| Formula | Symmetry | Case | Theory | Remark | Formation energy per atom [eV/atom] |
|---|---|---|---|---|---|
| YRh2GaSi | P4/nmm | - | PET-OMat-S (machine-learned potential) | - | -0.98 |
| calcium monophosphide | P-62m, hexagonal | - | HSE06 hybrid DFT | doubtful: it includes the strain energy of another functional's geometry | -1.18 |
| Bi2Ge3O9 | P63/m, hexagonal | - | HSE06 hybrid DFT | doubtful: it includes the strain energy of another functional's geometry | -1.53 |
| In5NP3As | Cm, monoclinic | - | DFT-LDA | doubtful: it includes the strain energy of another functional's geometry | -0.14 |
| VWGeSi3 | P4mm, tetragonal | - | r²SCAN+SOC | doubtful: it includes the strain energy of another functional's geometry | -0.23 |
| Ba8Mg2InSn | I4/mmm, tetragonal | - | BLYP | doubtful: it includes the strain energy of another functional's geometry | -0.24 |
| Sr2LaFeO6 | Fm-3m, cubic | - | r2SCAN meta-GGA | not the ground state | -2.62 |
| PtSe2Br2 | C2/m | sheet, 1 layer | optB88-vdW | doubtful: it includes the strain energy of another functional's geometry | -0.38 |
| AgAu3Sn2Ti2Te8 | C2, monoclinic | - | GGA-PBEsol | - | -0.14 |
| Ti4NbGa3 | I4/mmm, tetragonal | - | PET-OMAD-S (machine-learned potential) | - | -0.41 |
| Ta7Rh6 | R-3m | - | r²SCAN+D3(BJ)-ATM+SOC | doubtful: it includes the strain energy of another functional's geometry | -0.45 |
| anti-post-perovskite V3PN | - | - | vdW-DF3-opt1 | doubtful: it includes the strain energy of another functional's geometry | -1.08 |